Compound, Symmetry, System, Theory, Result
GaAl5SbAs5, P3m1, -, MS2, calculated smallest valence-to-conduction band gap at the same k-point 0.634 eV
Sr₂OPo, P4/nmm, -, RS-DDH, calculated smallest valence-to-conduction band gap at the same k-point 2.959 eV
SrMoO4, P4/nbm, -, HSE06 hybrid DFT, calculated smallest valence-to-conduction band gap at the same k-point 4.641 eV
2H-YCuO₂, P6₃/mmc, -0.5% biaxial strain in the (0001) plane, HSE06 hybrid DFT, calculated smallest valence-to-conduction band gap at the same k-point 4.069 eV
Ba2HfS2Se2, I4/mmm, +2.4% biaxial strain in the (001) plane, DD-r²SCANH, calculated smallest valence-to-conduction band gap at the same k-point 1.921 eV
LaFClI, R3m, +1.5% biaxial strain in the (0001) plane, HSE06+D3, calculated smallest valence-to-conduction band gap at the same k-point 4.362 eV; energy relative to the unstrained structure 4.463 meV per atom; mean in-plane normal stress in the tension-positive convention 1.709 GPa
Li₅YO₄, C2/m, -, HSE06 hybrid DFT, calculated smallest valence-to-conduction band gap at the same k-point 3.309 eV
K2NaH2F, Cm, -, evGW0@r²SCAN, calculated smallest valence-to-conduction band gap at the same k-point 6.829 eV
Hg2ZnSeTe2, I-4m2, -, HISS, calculated smallest valence-to-conduction band gap at the same k-point 0.804 eV; hole effective mass m_h* harmonically averaged over directions 0.140 mₑ
ScPbIO₆, P312, -, HISS, calculated smallest valence-to-conduction band gap at the same k-point 4.458 eV; hole effective mass m_h* harmonically averaged over directions 0.655 mₑ; VRH shear modulus G 40.89 GPa; VRH-averaged elastic modulus E 108.0 GPa; single-crystal elastic constant C11 207.9 GPa; single-crystal elastic constant C12 116.1 GPa
half-Heusler TaFeSb, F-43m, "+2.4% biaxial strain in the (111) plane, other dimensions held", MS1, calculated smallest valence-to-conduction band gap at the same k-point 1.525 eV
C₂BrNO, P-1, -, HSE06+D3, calculated smallest valence-to-conduction band gap at the same k-point 4.595 eV